{"formula": "Ba2OTe", "sg": "P4/nmm, tetragonal", "xc": "GAM", "direction-averaged hole mass mh (harmonic mean) [m_0]": 0.750}
{"formula": "Cu2InGaO4", "sg": "R-3m, rhombohedral", "case": "periodic 2/2 multilayer", "xc": "PBEsol+U", "direction-averaged hole mass mh (harmonic mean) [m_0]": 2.511}
{"formula": "LiNbO3-type zinc metastannate", "xc": "DFT-r2SCAN", "direction-averaged hole mass mh (harmonic mean) [m_0]": 2.287}
{"formula": "lead hafnate", "sg": "Amm2, orthorhombic", "xc": "DFT-PBEsol", "direction-averaged hole mass mh (harmonic mean) [m_0]": 0.575}
{"formula": "Cs2MnCdBr6", "sg": "P-6m2", "case": "2 + 2 superlattice", "xc": "SOGGA", "remark": "not the ground state; doubtful", "direction-averaged hole mass mh (harmonic mean) [m_0]": 1.523}
{"formula": "Cs2BiSbS4", "sg": "R3m, rhombohedral", "case": "periodic 2/2 multilayer", "xc": "DFT-r2SCAN", "direction-averaged hole mass mh (harmonic mean) [m_0]": 1.913}
{"formula": "Ag2InGaO4", "sg": "P2/c, monoclinic", "case": "periodic 2/2 multilayer", "xc": "WC", "remark": "doubtful", "direction-averaged hole mass mh (harmonic mean) [m_0]": 0.759}
{"formula": "Fe4Ti2SiGe", "sg": "P4/mmm, tetragonal", "case": "periodic 1/1 multilayer", "xc": "SCAN+rVV10", "direction-averaged hole mass mh (harmonic mean) [m_0]": 0.454}
{"formula": "Cd3Zn3S2Te4", "sg": "Pm, monoclinic", "xc": "DFT-r2SCAN", "direction-averaged hole mass mh (harmonic mean) [m_0]": 0.246}
{"formula": "CdHgC2N4", "sg": "R-3m, rhombohedral", "case": "periodic 1/1 multilayer", "xc": "MS-PBEl", "remark": "doubtful", "direction-averaged hole mass mh (harmonic mean) [m_0]": 0.663}
{"formula": "SiGeO4", "sg": "P2221, orthorhombic", "case": "periodic 4/4 multilayer", "xc": "DFT-r2SCAN", "direction-averaged hole mass mh (harmonic mean) [m_0]": 5.130}
{"formula": "BaSrGaNbO6", "sg": "F-43m, cubic", "case": "periodic 1/1 multilayer", "xc": "DFT-r2SCAN", "remark": "doubtful", "direction-averaged hole mass mh (harmonic mean) [m_0]": 1.255}
{"formula": "Ba2AlGaSn2H2", "sg": "P3m1, trigonal", "case": "periodic 2/2 multilayer", "xc": "DFT-PBEsol", "direction-averaged hole mass mh (harmonic mean) [m_0]": 0.343}
{"formula": "copper(III) oxide", "sg": "Fdd2, orthorhombic", "xc": "DFT-r2SCAN", "remark": "doubtful", "direction-averaged hole mass mh (harmonic mean) [m_0]": 5.663}
{"formula": "NaBC", "sg": "P63/mmc", "xc": "DFT-PBEsol", "remark": "doubtful", "direction-averaged hole mass mh (harmonic mean) [m_0]": 0.557}
{"formula": "MgZnPN3", "sg": "Cm, monoclinic", "case": "periodic 1/1 multilayer", "xc": "DFT-HSE06", "direction-averaged hole mass mh (harmonic mean) [m_0]": 0.954}